First-principles data

We ran DFT-LDA on Ge2Ga2O5 (space group No. 164) and found that its electron effective mass is 0.97 electron masses. When GeSi5N8 (space group No. 6) (+3% equibiaxial strain in (001)) is calculated with PBE+D3(BJ), the electron effective mass is 0.50 electron masses. When GeSi13 (space group No. 160) is calculated with DFT (PBE), the electron effective mass is 0.27 electron masses. We ran DFT-LDA on ZrWO5 (space group I4mm) (remark: doubtful) and found that its electron effective mass is 0.40 electron masses. When HgZnSSe (space group No. 156) (pressure: 0.5 GPa) is calculated with r2SCAN meta-GGA, the electron effective mass is 0.08 electron masses. We ran PBEsol+D3(BJ) on Ga2AlAs3 (space group P3m1) (-1.2% biaxial strain in the (0001) plane) and found that its electron effective mass is 0.06 electron masses. We ran DFT (PBE) on NaCuHfN2 (space group P-4m2) (remark: doubtful: the gap is so narrow that the bands may be inverted) and found that its electron effective mass is 0.27 electron masses. When GaCuSiO4 (space group No. 24) (pressure: 3 GPa) is calculated with rSCAN, the electron effective mass is 0.50 electron masses. When an isolated sheet of InSe (-1.5% in-plane biaxial strain) is calculated with DFT-LDA, the electron effective mass is 0.17 electron masses. We ran DFT (PBE) on Ca4KAsO3 (space group No. 187) and found that its electron effective mass is 0.38 electron masses. We ran DFT (PBE) on AlBiO3 (space group No. 167) and found that its electron effective mass is 0.47 electron masses. We ran r2SCAN meta-GGA on an isolated sheet of SnSSe (remark: doubtful) and found that its electron effective mass is 0.35 electron masses. We ran LAK on Al6P5N (space group No. 157) and found that its electron effective mass is 0.40 electron masses. We ran DFT (PBEsol) on SnGe3O8 (space group No. 71) (-1.2% uniaxial deformation along [010]) and found that its electron effective mass is 0.21 electron masses. When Al2GaN3 (space group No. 156) is calculated with DFT (PBE), the electron effective mass is 0.24 electron masses. We ran DFT (PBEsol) on TiPbO3 (space group No. 160) and found that its electron effective mass is 1.31 electron masses. When Hf3CaSr2O9 (space group No. 123) (pressure: 4.5 GPa) is calculated with r2SCAN meta-GGA, the electron effective mass is 0.48 electron masses. We ran GLLB-SC on K2SeBr6 (space group No. 225) (+1% uniaxial deformation along [111]) (remark: doubtful) and found that its electron effective mass is 0.41 electron masses. We ran DFT (PBEsol) on SiO2 (space group C2) (+1.5% biaxial strain in the (001) plane) and found that its electron effective mass is 0.58 electron masses. In experiments on SiO2 (amorphous), the electron mass is 0.5 m_e (film, tunnelling effective mass, thermally grown thin oxide, Fowler-Nordheim tunnelling). We ran optB88-vdW on Mo2STe3 (space group Imm2) (+0.5% biaxial strain in the (010) plane) and found that its electron effective mass is 0.66 electron masses. We ran DFT-LDA on Zn3SeTe2 (space group No. 119) and found that its electron effective mass is 0.07 electron masses. When SbNbS4 (space group No. 82) is calculated with DFT (PBEsol), the electron effective mass is 0.88 electron masses. We ran DFT (PBE) on CaCO3 (space group Pnma) and found that its electron effective mass is 1.41 electron masses. When K4Cl3Br (space group No. 166) is calculated with RPBE+D3, the electron effective mass is 0.44 electron masses.